DFT results

trigonal InSnCrCl6 in #143, +4.5% shear strain between [1-100] and [11-20]; rVV10 (remark: doubtful); electron effective mass 1.76 m0
hexagonal TiMoS2Te2 in #187, +2.25% biaxial strain in the (0001) plane; rev-vdW-DF2; density of states within about 0.2 eV of the Fermi energy 0.625 states/eV per atom; spin polarization P close to the Fermi level 35.36 %; maximum local spin moment 0.200 μB; total energy per atom referenced to zero strain 9.436 meV atom⁻¹; average in-plane stress (tensile positive) 3.282 GPa